Simulation summary

HfIrCuAl (Imm2); MACE-MPA-0 (machine-learned potential); volume 15.5 Å³/atom
Ag2CoSnS4 (I-42m), +0.8% biaxial strain in the (100) plane; r2SCAN+rVV10; largest spin moment on one atom 2.436 μB
ordered TiTe₀.₇₅Se₀.₂₅ (C2); HSE06 hybrid DFT; calculated band gap 0.00 eV
Rh₄Ga₃Ge (P4/mmm); SevenNet-l3i5 (machine-learned potential); formation energy -0.60 eV/atom
LaNiGa (C2/m); r2SCAN meta-GGA; density 7.241 g/cm³; mean distance to the nearest neighbour 2.649 Å; lattice constant a 10.79 Å; lattice constant b 4.078 Å; lattice constant c 6.984 Å; β of the conventional cell 127.0 °
rhombohedral perovskite LaGaO₃; DFT-LDA; calculated band gap 3.63 eV; vs experiment: LaGaO3 (orthorhombic perovskite, Pnma): band gap 4.4 eV
Sr4As2HBr (R-3m); optB88-vdW; mean electron effective mass 0.31 m_e
zinc-blende BeTe, +1% biaxial strain parallel to (111); r2SCAN meta-GGA; volume 23.1 Å³/atom
Hf₂MoAg (P4/mmm); HSE06 hybrid DFT; density of states within about 0.2 eV of the Fermi level 0.621 states/eV per atom; mean Fermi velocity 4.914 10⁵ m/s
Ta₈SiC₃ (P3̄m1); HSE06 hybrid DFT; formation energy -0.44 eV/atom
NiAu₄ (I4/m); HISS; calculated band gap 0.00 eV
Hf₂ZrSnSe₈ (C2/m); r2SCAN+rVV10; lowest optical phonon at the zone centre (negative if imaginary) 35.61 cm⁻¹
Sr₂ScRuO₆ (Fm3̄m); rMS-RPBEl (remark: not the ground state); net magnetic moment 0.30 μB/atom
SrSb₂HfO₆ (R3); mBEEF (remark: doubtful); volume 18.6 Å³/atom
AlB₂N₃ (P3m1), (112̄0) in-plane biaxial strain of +2%, no out-of-plane cell relaxation; HSE06 hybrid DFT; calculated smallest direct gap 5.611 eV
BaRhAg2 (R3m); DFT (PBEsol); density of states within about 0.2 eV of the Fermi level 0.469 states/eV per atom; mean Fermi velocity 5.746 10⁵ m/s; shear modulus (Hill average) 18.64 GPa; Young's modulus (Hill average) 49.94 GPa; elastic constant C11 126.5 GPa; elastic constant C12 44.65 GPa
BaHgIn₃ (I4̄m2); HSE06 hybrid DFT; volume 29.8 Å³/atom
PdCo₈ (I4/mmm), +2% biaxial strain parallel to (001); HSEsol; calculated band gap 0.00 eV
MnCr₂S₄ (P1̄); DFT (PBEsol); transverse speed of sound in a polycrystal 3.215 km/s; elastic Debye temperature 421.5 K
2H-TaS₂ (P6₃/mmc), uniaxially strained by +1.5% along [112̄0]; r2SCAN+D3(BJ); lowest optical phonon at the zone centre (negative if imaginary) 25.29 cm⁻¹
MgAu₂SnTe₄ (I4̄); DFT-LDA; volume 32.2 Å³/atom
C40 TaGe₂, strained +0.75% in shear between [0001] and [11̄00]; HSEsol; calculated band gap 0.00 eV; vs experiment: unstrained TaGe2 (C40, P6222): band gap 0 eV (a metal, no gap)
BiGaSO₆ (P312); DFT (PBEsol); calculated smallest direct gap 2.394 eV
BaCa3SbTe2Cl (Immm); DFT-LDA; calculated band gap 0.64 eV